Computed values

Task: estimate the RPBE ΔSCF on r2SCAN+rVV10 geometries result for a surface Ru atom (bonded to O and 9 Ru, and to O of the adsorbate; 0.9 Å below the adsorbate-free surface's top heavy atom) beside intact adsorbed Hf(MeCp)2Me(OMe) on 0.25 ML O(hcp)/Ru(0001)-(2×2) (surface concentration Γ = 0.57 nm⁻²) (remark: its lab check passed, but had no case like this; at best metastable, as a reacted form is lower).
Answer: Ru 3d5/2 BE (vs. EF, one-point calibration to experiment) 280.18 eV and ΔBE(Ru 3d5/2) vs. the substrate peak 0.19 eV